DFT results

Within MACE-MPA-0+D3(BJ) (machine-learned potential), Hf3Se5S [P31m] is found to have an elastic constant C44 of 14.39 GPa and a Poisson's ratio (Hill average) of 0.193.
Within rigid-ion Morse (force field), Mg1 O6 Si2 Zn1 [R3] is found to have an elastic constant C44 of 63.71 GPa, a highest zone-centre vibration of the computed cell of 920.5 cm⁻¹, a Poisson's ratio (Hill average) of 0.322, a longitudinal speed of sound in a polycrystal of 8.249 km/s, a transverse speed of sound in a polycrystal of 4.229 km/s and an elastic Debye temperature of 674.0 K.